Calculated properties

[DFT-PBE] Fe2P-type zirconia: formation energy = -3.3 eV/atom; vs measured: ZrO2 (phase not stated): formation enthalpy = -1090 kJ/mol, or -3.78 eV/atom (298 K)
[PBEsol+DMFT at 600 K] Li2CrO3 (C2/c), double counting: following, kelvin: 600: magnetic ions' share of the states at the poorer edge of that gap = 66 %
[hybrid DFT (HSE06)] Cs2As2OF10 (P2_1/m): volume = 19 Å³/atom
[DFT (r2SCAN)] RuOs2B2 (I4/mmm): largest atomic moment = 1.44 μB, magnetisation = 0.00 T, size of the spin polarisation at Fermi level = 0.0 %, lead of parallel spins over the best other order = -60 meV per magnetic atom